{"formula": "Pd diffusion along the (11-22)[1-100] symmetric tilt grain boundary in hcp Ru", "xc": "r²SCAN", "remark": "this method missed its lab check", "ΔE for moving the solute from its most stable bulk Ru site to the segregation site (negative = downhill) [eV]": -0.25}